Calculated properties

When adsorbed SiCl4 on bare Ta(110) (coverage 0.81 per nm², intact) is calculated with rev-vdW-DF2 (remark: at best metastable, as a reacted form is lower in r2SCAN+rVV10), the minimum Cl-Ta distance between adsorbate Cl and surface Ta is 2.95 angstrom.